DFT results

| compound | system | method | remark | result |
|---|---|---|---|---|
| reaction Al(CH3CH(CH2)CH3)3* → Al(CH3CH(CH2)CH3)2* + CH3CH(CH2)CH3* on Al-terminated θ-CuAl2(001) precovered with 21.9 Cu per nm² | A = 1.83 nm² | RPBE//rev-vdW-DF2 | the layer has a lower arrangement that the search missed; the layer is metastable | intrinsic activation energy of the surface step, from the adsorbed reactant 0.14 eV; transition-state energy referenced to the vapor-phase reactant 0.09 eV |
| Mo(110)-(2×1)-O (θ = 1/2, 3-fold hollow sites) | Cl atom (in Cl4Mo; bonded to Mo, and to Mo of the surface) of reacted MoCl5 (split into Cl4Mo (on Mo and O) and Cl (on Mo)), θ = 0.89 nm⁻² | RPBE ΔSCF on r²SCAN+rVV10 geometries | not checked against measurements; other products may be lower | Cl 2p3/2 binding energy plus the adsorbate-free surface's work function minus the 2p3/2 binding energy of Cl bonded to H in gaseous HCl -3.79 eV |